Calculated properties

1. initially bare GaAs(110), after adsorbing 4.4 H per nm², 1.35 nm² cell: r2SCAN+rVV10 (remark: from a provisional projection) pre-modification mean ICOHP of the back bonds to Ga that survive, at surface As that becomes bonded to 1 added H -5.25 eV, mean ICOHP of the intact As–Ga back bonds after modification, for surface As bonded to 1 added H -4.95 eV